Calculated properties

At the r2SCAN+SOC level, BaEu(OH)2Cl2 (space group P3m1) shows a MAE density of 0.39 MJ/m³ and an E_MAE of 0.38 meV per magnetic atom.

According to r2SCAN with HSE06 band edges, a substitutional Mn impurity at the Zn site in Sr2ZnN2 (space group I4/mmm, #139) (under the most favorable growth conditions for the defect) has a defect formation energy ΔHD,q (q = +1, EF = EV) of 0.29 eV and a defect formation energy ΔHD,q (q = 0, EF = EV) of 0.93 eV.

According to r2SCAN, Sr2Rh4PtSn3 (space group P-4m2, #115) has a main component Vzz of the EFG tensor at Pt of 1.99 ×10²¹ V/m² and a Pt-site field-gradient asymmetry parameter of 0.00.

According to r2SCAN+rVV10, C18H13AuFP (space group P-1, #2) has a main component Vzz of the EFG tensor at Au of -82.0 ×10²¹ V/m², an Au-site field-gradient asymmetry parameter of 0.18, an absolute value of the nuclear quadrupole coupling constant of gold of 1085 MHz and a highest nuclear quadrupole resonance frequency of gold of 545 MHz.

At the r2SCAN+rVV10 level, NaAg2OsBr8 (space group P2/m, #10) shows a main component Vzz of the EFG tensor at Os of 16.1 ×10²¹ V/m², an Os-site field-gradient asymmetry parameter of 0.47, an absolute value of the nuclear quadrupole coupling constant of osmium of 335 MHz and a highest nuclear quadrupole resonance frequency of osmium of 174 MHz.

According to r2SCAN+SOC, Pb3VBr8 (space group R-3m) has a V orbital moment for magnetization along [0.42 −0.42 1] of -0.018 μ_B and a V orbital moment for magnetization along [4 −4 −1] of -0.017 μ_B.

At the r2SCAN level, SrIrTeO6 (space group P312, #149) shows a root-mean-square displacement of Sr along one axis at 0 K of 0.041 angstrom, a root-mean-square displacement of Ir along one axis at 0 K of 0.027 angstrom, a root-mean-square displacement of Te along one axis at 0 K of 0.030 angstrom and a root-mean-square displacement of O along one axis at 0 K of 0.056 angstrom.

At the r2SCAN level, a-Fe67B33 (remark: a learned potential made the glass) shows a tensile modulus of 202.882 GPa.

According to r2SCAN, Na4Au2BiAs (space group Amm2, #38) has a main component Vzz of the EFG tensor at Au of -39.5 ×10²¹ V/m², an Au-site field-gradient asymmetry parameter of 0.59, an absolute value of the nuclear quadrupole coupling constant of gold of 522 MHz and a highest nuclear quadrupole resonance frequency of gold of 276 MHz.

According to r2SCAN+rVV10 with HSE06 band edges, BiTeBr on PtSe2 (remark: this method failed a lab check: barrier for holes) has a VBM of the bottom layer relative to the top layer of 1.024 eV.

According to r2SCAN, the 193Ir Mössbauer spectrum of Zr4IrBi2 (space group I4/mcm, #140) has a QS(Ir) of -0.56 mm/s, a main component Vzz of the EFG tensor at Ir of -3.65 ×10²¹ V/m² and an Ir-site field-gradient asymmetry parameter of 0.00.

At the r2SCAN+rVV10 level, the Pt(001)–lithium niobate-structured LiTaO3(11−20) interface (remark: this method failed a lab check: a work of adhesion's change between two substrates) shows an ideal work of separation of 1.12 J/m2, a work of adhesion (limited to the metal's work of cohesion) of 1.12 J/m2 and a contact angle of 123 degrees.